| Crystal | Space group | Functional | Mean distance from the Ba site to its 6 nearest neighbours [Å] |
|---|---|---|---|
| SnCaBa2Te4 | P2/m | DFT-PBEsol | 3.429 |
| Ba2SnI6 | C2/m | r2SCAN+rVV10 | 3.466 |
| BaGe2Br6 | C2/m | r2SCAN+rVV10 | 3.180 |
| AuAgBa2O4 | C2/m | DFT-PBEsol | 2.698 |
| SnBa2S3 | C2/c | DFT-r2SCAN | 3.172 |